crystal, space group, case, functional, remark, γ_surf [J/m2]
Ag₂Al, "P2₁/m, #11", "(010) surface plane, 6.0 Å thin film", EAM (force field), -, 1.1
NbRu₂RhAl₂, "P4mm, #99", "(110) surface plane, 6.5 Å thin film", r2SCAN, -, 2.2
SrAuP, "Immm, #71", "(100) surface plane, 8.6 Å thin film", r2SCAN, -, 0.9
VNi₆Ge₆, "P6/mmm, #191", "(10-11) surface plane, 7.5 Å thin film", PET-OMat-S (machine-learned potential), -, 1.1
ordered TiW₀.₅Mo₀.₅C₂, "R3m, #160", "(11-20) surface plane, 6.1 Å thin film", PBEsol, -, 3.1
BaZnO2, Pna21, "(100) surface, 6.3 Å film", PBEsol, -, 0.5
Ir₂CoAl, "P3m1, #156", "(11-20) surface plane, 6.8 Å thin film", r2SCAN, doubtful, 2.4
Al₃AsSb₂, "P6₃mc, #186", "(10-10) surface plane, 7.3 Å thin film", rSCAN, doubtful: it includes the strain energy of another functional's geometry, 0.6